Simulation summary

When Mg(NH3)2I2 (C2/m) is calculated with r²SCAN+rVV10, the per-atom electron population of the occupied N(2p) states is 4.4, the band center ε_2p − E_VBM of occupied N states is -5.63 eV, the per-atom electron population of the occupied H(1s) states is 0.5, the band center ε_1s − E_VBM of occupied H states is -6.89 eV, the per-atom electron population of the occupied I(5p) states is 5.7 and the band center ε_5p − E_VBM of occupied I states is -1.03 eV.
When KTb(C2O4)(SO4)·H2O (P21/c) is calculated with r²SCAN+rVV10, the hole mass along the a-axis is 7.5 m₀.
We ran r²SCAN shifted to the HSE06 gap on SrCe2S4 (I-42d) and found that its real part of the refractive index at 589 nm with the electric field perpendicular to c is 2.40 and its index of refraction along c at a wavelength of 589 nm is 2.41.
We ran r²SCAN+rVV10 on Tl2AgGdI6 (P-3) and found that its Gd-projected spin moment magnitude from a calculation with spin-orbit coupling is 6.98 Bohr magnetons and its total spin moment (SOC included) is 6.98 μB per formula unit.